Bi4HgAu5Cs5 (C2/m, #12) by DFT-r2SCAN → density ρ 7.12 g/cm³, formation energy with respect to competing phases 24 meV atom⁻¹, cohesive energy E_c 2.41 eV per atom
Ga2CdO2 (Pbca, #61) by DFT-r2SCAN → density ρ 5.39 g/cm³, formation energy with respect to competing phases 143 meV atom⁻¹, cohesive energy E_c 3.76 eV per atom
ZnCu3O4 (Fm-3m, #225) by DFT-r2SCAN → density ρ 5.78 g/cm³, formation energy with respect to competing phases 278 meV atom⁻¹, cohesive energy E_c 3.77 eV per atom, density of states at the Fermi level 0.15 per eV per atom
RuGaO3 (P2/c, #13) by DFT-r2SCAN → density ρ 7.19 g/cm³, formation energy with respect to competing phases 110 meV atom⁻¹, cohesive energy E_c 5.00 eV per atom